PBEsol run on CaLaRu2Sn2 (space group P4mm, no. 99), Bi incorporated on the Sn sublattice (site 2 of 2), 1/8 substitution finished: ΔE_sub = 0.31 eV
LDA run on Ti3B4 (space group C2/m, no. 12), Cl incorporated on the B sublattice (9-fold site), 1/20 substitution (remark: doubtful: it includes the strain energy of another functional's geometry) finished: ΔE_sub = 2.59 eV
vdW-DF-cx run on Ca4AuAg2 (space group R-3m, no. 166), Pt incorporated on the Ag sublattice, 1/8 substitution (remark: doubtful: it includes the strain energy of another functional's geometry) finished: ΔE_sub = -1.55 eV
BEEF-vdW run on cubic zirconium monocarbide, Ca incorporated on the Zr sublattice, 1/16 substitution (remark: doubtful: it includes the strain energy of another functional's geometry) finished: ΔE_sub = 4.17 eV
r2SCAN+D3(BJ) run on WMo3P6As2 (space group Cm), Ge substituting for P (site 2 of 6), 1 in 18 finished: ΔE_sub = 1.13 eV
MACE-MPA-0 (machine-learned potential) run on Sn2GeSi3N8 (space group Cm, no. 8), C incorporated on the N sublattice (site 1 of 6), 1/16 substitution finished: ΔE_sub = 2.11 eV
LDA run on CaF2-type nickel disilicide, In incorporated on the Ni sublattice, 1/16 substitution (remark: doubtful: it includes the strain energy of another functional's geometry) finished: ΔE_sub = 4.93 eV
PBEsol run on In2GeSTe2 (space group I4mm, no. 107), O incorporated on the S sublattice, 1/5 substitution finished: ΔE_sub = -0.94 eV